DFT results

With r2SCAN+U+rVV10, we obtain for monoclinic Tl2CaFeCl6 (space group No. 14) a principal component of the electric field gradient at the iron site of 19.6 ×10²¹ V/m² and an asymmetry parameter of the electric field gradient at Fe of 0.03. Calculations on In12Ga7Sn (space group R-3) with r²SCAN yield a principal component of the electric field gradient at the tin site of -3.33 ×10²¹ V/m² and an asymmetry parameter of the electric field gradient at Sn of 0.00. Calculations on tetragonal SrAg2Sb2 (space group No. 129) with r2SCAN+rVV10 yield a principal component of the electric field gradient at the strontium site of 2.25 ×10²¹ V/m², an asymmetry parameter of the electric field gradient at Sr of 0.00, an abs(C_Q) for Sr of 16.6 MHz and a maximum strontium nuclear quadrupole resonance (NQR) frequency of 2.76 MHz. Calculations on rhombohedral Sc8CAs3Se3 (space group No. 166) with r²SCAN yield a principal component of the electric field gradient at the carbon site of -0.10 ×10²¹ V/m², an asymmetry parameter of the electric field gradient at C of 0.00, a principal component of the electric field gradient at the arsenic site of -1.82 ×10²¹ V/m², an asymmetry parameter of the electric field gradient at As of 0.95, an abs(C_Q) for As of 13.7 MHz and a maximum arsenic nuclear quadrupole resonance (NQR) frequency of 7.79 MHz. Calculations on trigonal NaMnAlF6 (space group No. 163) with r2SCAN+U yield a principal component of the electric field gradient at the sodium site of 0.71 ×10²¹ V/m², an asymmetry parameter of the electric field gradient at Na of 0.00, an abs(C_Q) for Na of 1.77 MHz, a maximum sodium nuclear quadrupole resonance (NQR) frequency of 0.887 MHz, a principal component of the electric field gradient at the manganese site of 1.28 ×10²¹ V/m² and an asymmetry parameter of the electric field gradient at Mn of 0.00. With r²SCAN, we obtain for tetragonal Mg4Pd5Al (space group No. 123) a principal component of the electric field gradient at the aluminum site of -0.16 ×10²¹ V/m², an asymmetry parameter of the electric field gradient at Al of 0.00, an abs(C_Q) for Al of 0.565 MHz and a maximum aluminum nuclear quadrupole resonance (NQR) frequency of 0.170 MHz. With r²SCAN, we obtain for orthorhombic Rb2BiMoO4(PO4) (space group No. 73) a principal component of the electric field gradient at the rubidium site of -5.32 ×10²¹ V/m², an asymmetry parameter of the electric field gradient at Rb of 0.53, an abs(C_Q) for Rb of 17.2 MHz, a maximum rubidium nuclear quadrupole resonance (NQR) frequency of 8.98 MHz, a principal component of the electric field gradient at the bismuth site of 5.37 ×10²¹ V/m² and an asymmetry parameter of the electric field gradient at Bi of 0.80. Calculations on monoclinic Y4FeAl (space group No. 12) with r²SCAN yield a principal component of the electric field gradient at the iron site of -3.24 ×10²¹ V/m², an asymmetry parameter of the electric field gradient at Fe of 0.13, a principal component of the electric field gradient at the aluminum site of -1.00 ×10²¹ V/m², an asymmetry parameter of the electric field gradient at Al of 0.02, an abs(C_Q) for Al of 3.54 MHz and a maximum aluminum nuclear quadrupole resonance (NQR) frequency of 1.06 MHz. With r2SCAN+U+rVV10, we obtain for tetragonal Cs2MoI2Cl4 (space group No. 139) a principal component of the electric field gradient at the cesium site of 4.22 ×10²¹ V/m², an asymmetry parameter of the electric field gradient at Cs of 0.00, an abs(C_Q) for Cs of 0.350 MHz, a maximum cesium nuclear quadrupole resonance (NQR) frequency of 0.075 MHz, a principal component of the electric field gradient at the molybdenum site of -12.0 ×10²¹ V/m² and an asymmetry parameter of the electric field gradient at Mo of 0.00. Calculations on monoclinic Ag3TaI2F6 (space group No. 12) with r²SCAN yield a principal component of the electric field gradient at the tantalum site of 5.93 ×10²¹ V/m², an asymmetry parameter of the electric field gradient at Ta of 0.08, an abs(C_Q) for Ta of 455 MHz, a maximum tantalum nuclear quadrupole resonance (NQR) frequency of 97.4 MHz, a principal component of the electric field gradient at the iodine site of 20.7 ×10²¹ V/m² and an asymmetry parameter of the electric field gradient at I of 0.71. Calculations on rhombohedral Pd3PtAl3Ge (space group No. 146) with r²SCAN yield a principal component of the electric field gradient at the palladium site of 1.07 ×10²¹ V/m², an asymmetry parameter of the electric field gradient at Pd of 0.25, an abs(C_Q) for Pd of 17.0 MHz, a maximum palladium nuclear quadrupole resonance (NQR) frequency of 5.05 MHz, a principal component of the electric field gradient at the aluminum site of -1.55 ×10²¹ V/m² and an asymmetry parameter of the electric field gradient at Al of 0.45. Calculations on monoclinic EuB8O11(OH)4 (space group No. 4) with r²SCAN yield a principal component of the electric field gradient at the europium site of 12.9 ×10²¹ V/m², an asymmetry parameter of the electric field gradient at Eu of 0.85, an abs(C_Q) for Eu of 282 MHz and a maximum europium nuclear quadrupole resonance (NQR) frequency of 76.6 MHz.